DFT results

When PdPtNi6 (Pmm2, #25) (no spin) is calculated with r2SCAN, the density of states within about 0.2 eV of the Fermi level is 2.690 states/eV per atom.
We ran GW (G0W0 from PBE) on wurtzite zinc oxide and found that its computed band gap is 2.04 eV. In experiments on it, the band gap is 3.2 eV (300 K).